Simulation summary

bare monoclinic ZrO2(-111), surface Zr atom (bonded to 6 O, and to Cl of the adsorbate; 1.3 Å below the adsorbate-free surface's top heavy atom; one of 4 alike) beside reacted GeCl4 (split into Cl3Ge (on O and Zr) and Cl (on Zr)), coverage 0.75 per nm² by PBEsol ΔSCF on r2SCAN+rVV10 geometries (remark: its lab check passed, but had no case like this; its calibration, in a metal, may not carry over; other products may be lower; less sure for a transition metal in a compound) => core-level Zr 3d5/2 binding energy (from the vacuum level of the adsorbate-free surface, calibrated to one measured line) 186.47 eV